DFT results

CHCCHO* + O* → CHCCO* + OH* on Rh(100)
functional: harmonic transition-state theory on r2SCAN+rVV10//rev-vdW-DF2
remark: the same calculation in rev-vdW-DF2 missed its lab check on barriers
log10 of the site-normalized forward rate constant in s⁻¹ at unit coverages, 200 °C: -0.9
log10 of the site-normalized forward rate constant in s⁻¹ at unit coverages, 300 °C: 1.7
log10 of the site-normalized forward rate constant in s⁻¹ at unit coverages, 400 °C: 3.5
log₁₀(k_−1/s⁻¹), reverse step, per site with θ = 1 for each reacting adsorbate, T = 300 °C: 1.4